compound	symmetry	case	functional	remark	result
ZrTa2	P63/mmc	-	HSE	-	calculated energy band gap 0.00 eV
Rh5InAl4	P4/mmm	(101) surface, 8.7 Å film	LDA	-	density of states within about 0.2 eV of the Fermi energy 0.401 states/eV per atom
SrRh6Ge3Si	P-6m2	neutral Si-on-Rh antisite (5-fold site), 33-atom cell, from the pure elements	GGA-PBEsol	-	defect formation energy 1.40 eV
Sn4Cu3Au	P-3m1, No. 164	neutral copper-on-gold antisite defect, pure-element reservoirs, 48-atom supercell	HSE	doubtful: it includes the strain energy of another functional's geometry	defect formation energy 0.35 eV
PbTe2	Pnnm	-	GGA-PBEsol	-	volume 37.9 Å³/atom
Zn6S5Se (100) surface	C2, No. 5	film thickness 5.7 Å	LDA	-	calculated smallest direct gap 2.144 eV
NiFe5Hf6	C2/m, No. 12	substitutional osmium impurity at the iron site (site 2 of 3), 1 out of 10	GGA-PBEsol	-	density of states within about 0.4 eV of the Fermi energy 0.675 states/eV per atom
CoFeTi2Sb2 (110) surface	I-42d, No. 122	film thickness 4.1 Å	GGA-PBEsol	-	density of states within about 0.2 eV of the Fermi energy 0.611 states/eV per atom; DOS spin polarization near E_F -24.68 %; maximum site-projected spin moment 0.747 μ_B
ZnRh9W2	P4/mmm, No. 123	substitutional indium impurity at the zinc site, 1 out of 4	SOGGA	-	density of states within about 0.4 eV of the Fermi energy 0.763 states/eV per atom
NiRuWSi3 (11-20) surface	R3m, No. 160	film thickness 3.9 Å	LDA	-	electron work function 5.02 eV
TiAlSiN (10-10) surface	P63mc, No. 186	film thickness 9.8 Å	LDA	doubtful: a label or description may not fit the structure that was computed	electron work function 3.77 eV
Sc3GaN	Pm-3m	neutral N-on-Ga antisite, 35-atom cell	r²SCAN+SOC	-	density of states within about 0.4 eV of the Fermi energy 0.542 states/eV per atom